DFT results

Within hybrid DFT (HSE06), Si-site Pb in low quartz (SiO2) (charge +1, spin 1/2, about C1 symmetry, nucleus: Si with 4 O at 1.60 to 1.64 Å, 3.35 Å from the atom with the most spin) (remark: HSE06, which gave the structure, may spread the hole too far; the isotropic part lacks core polarization) is found to have a ²⁹Si A-tensor principal component of least magnitude of 1.64 MHz, a middle principal silicon-29 HFC value by magnitude of 2.89 MHz and a silicon-29 hyperfine interaction along the principal axis of strongest coupling of 3.03 MHz.